Simulation summary

amorphous InGaZnO4, O atom (bonded to 2 In, 1 Ga and 1 Zn; 3.87 Å from the defect) at interstitial H (charge -1; as a hydroxyl; nearest metals Ga at 2.4 Å, In at 2.6 Å, Ga at 2.7 Å, Zn at 2.8 Å and In at 3.3 Å) | DFT (r2SCAN) (remark: not checked against measurements; a learned potential made the glass; it may ionize in a larger cell; metals trap two of the electrons, and in HSE06 such forms are almost never as stable as charge +1; without the cell's charged background, about 0.2 eV higher per unit of positive charge; with the core hole its sign may differ) | initial-state O 1s binding-energy shift (relative to its element's mean in the defect-free film) 0.29 eV | initial-state O 1s binding-energy shift (relative to the same atom without the defect) -0.16 eV